First-principles data

trigonal HgZn5S5Se [#156] | PBEsol (remark: without LO-TO splitting) | top zone-centre optical mode 337 cm^-1
GeSi5N8 [F-43m], +0.8% uniaxial strain along [111] | r2SCAN (remark: without LO-TO splitting) | top zone-centre optical mode 980 cm^-1
hexagonal LaFBr2 [#194], uniaxially strained by -0.75% along [11-20] | r2SCAN+D3(BJ) (remark: without LO-TO splitting) | top zone-centre optical mode 316 cm^-1
monoclinic CaAgI2Br [#5] | SevenNet-0+D3(BJ) (machine-learned potential) (remark: without LO-TO splitting) | top zone-centre optical mode 178 cm^-1
δ′-NbN [P63/mmc], -0.5% biaxial strain in the (11-20) plane | PET-OMat-S (machine-learned potential) (remark: without LO-TO splitting) | top zone-centre optical mode 652 cm^-1
MgZn3Te4 [P-4m2] | HSE06 (remark: without LO-TO splitting) | top zone-centre optical mode 292 cm^-1
Sn2HfSiO8 [Cmmm] | PBEsol (remark: without LO-TO splitting) | top zone-centre optical mode 800 cm^-1
tetragonal TaPd4 [#87] | MACE-MPA-0 (machine-learned potential) (remark: without LO-TO splitting) | top zone-centre optical mode 189 cm^-1
cubic tin diselenide [#205] | HISS (remark: without LO-TO splitting) | top zone-centre optical mode 285 cm^-1
tetragonal SrMgO2 [#129] | PBEsol (remark: without LO-TO splitting) | top zone-centre optical mode 624 cm^-1
Al6P5As [C222], +2.4% uniaxial strain along [010] | PBEsol (remark: without LO-TO splitting) | top zone-centre optical mode 444 cm^-1
monoclinic CH5NO2 [#7], 4 GPa | HSE06+D3(BJ) (remark: without LO-TO splitting) | top zone-centre optical mode 3340 cm^-1
orthorhombic YPb2 [#63], (100) biaxial strain, ε = -0.75% | PBEsol (remark: without LO-TO splitting) | top zone-centre optical mode 155 cm^-1
hexagonal NbMoTe4 [#187] | rVV10 (remark: without LO-TO splitting) | top zone-centre optical mode 257 cm^-1
hexagonal magnesium cyanamide [#194], 4.5 GPa | PBEsol (remark: without LO-TO splitting) | top zone-centre optical mode 2313 cm^-1
tetragonal BeLiVO4 [#82], (100) biaxial strain, ε = +2.25% | PBEsol (remark: without LO-TO splitting) | top zone-centre optical mode 871 cm^-1
trigonal BaFeZnF6 [#149] | r2SCAN (remark: doubtful: the run may have ended in a false, metastable or unconverged electronic or spin state; without LO-TO splitting) | top zone-centre optical mode 443 cm^-1
tetragonal Ta8CoSi3 [#89] | PBEsol (remark: without LO-TO splitting) | top zone-centre optical mode 444 cm^-1
rhombohedral Ca2RuZn3 [#166] | PET-MAD-S 1.6 (machine-learned potential) (remark: without LO-TO splitting) | top zone-centre optical mode 223 cm^-1
K3AlP2 [Ibam], +0.8% biaxial strain in the (001) plane | r2SCAN (remark: without LO-TO splitting) | top zone-centre optical mode 369 cm^-1
tetragonal CsMg4PAs2 [#123], 3 GPa | HISS (remark: without LO-TO splitting) | top zone-centre optical mode 346 cm^-1
monoclinic SnSi3Ge6 [#8], under +3.38% shear between [010] and [100] | GFN1-xTB (tight binding) (remark: without LO-TO splitting) | top zone-centre optical mode 349 cm^-1
monoclinic Ga8P5Sb3 [#6] | PET-OMAD-S (machine-learned potential) (remark: without LO-TO splitting) | top zone-centre optical mode 356 cm^-1
Ag2In [Cmcm] | PBEsol (remark: doubtful: the k-mesh, or the interpolation on it, may be too coarse; without LO-TO splitting) | top zone-centre optical mode 167 cm^-1